Calculated properties

NbTaFeO6 (space group Cm, no. 8)
functional: SCAN+rVV10
calculated band gap: 1.05 eV

Sn5AgSb4 (space group I4/mmm, no. 139), (100)-oriented surface, slab thickness = 9.0 Å
functional: HSE
calculated band gap: 0.00 eV

Mo3Cr6V3Ge4 (space group P1, no. 1)
functional: HSE
calculated band gap: 0.00 eV

AlV2N (space group P6_3/mmc, no. 194)
functional: AM05
calculated band gap: 0.00 eV

ordered PdSe0.75S1.25 (space group P3m1, no. 156)
functional: HSE03
calculated band gap: 0.00 eV

ordered Mg0.2Cd0.8Se0.4Te0.6 (space group Cm, no. 8), (010)-oriented surface, slab thickness = 8.9 Å
functional: r²SCAN
calculated band gap: 2.03 eV

ScYGe4 (space group P2/c, no. 13)
functional: vdW-DF2
calculated band gap: 0.00 eV

Al2Ca4N (space group I4_1/amd, no. 141)
functional: OFR2
calculated band gap: 0.00 eV

La2Mg (space group Cmcm, no. 63)
functional: HSE
calculated band gap: 0.00 eV

Ni5Co6 (space group P-1, no. 2)
functional: HSE
calculated band gap: 0.00 eV

Zr6NO2 (space group Pnnm, no. 58), (001)-oriented surface, slab thickness = 14.6 Å
functional: HSE
calculated band gap: 0.00 eV

SnNi2Sb (space group P-6m2, no. 187), (11-20)-oriented surface, slab thickness = 5.9 Å
functional: HSE12s
calculated band gap: 0.00 eV

Sc6SiSe3S2 (space group C2/m), (010) surface, 16.8 Å film
functional: HSE
calculated band gap: 0.00 eV

Pd6TaCa (space group P4/mmm, no. 123)
functional: GGA-PBEsol
calculated band gap: 0.00 eV

V2Ir3Al (space group P4/mmm), (110) surface, 7.9 Å film
functional: HSE
calculated band gap: 0.00 eV

VOF2 (space group Imm2)
functional: HSE06+D3
calculated band gap: 3.64 eV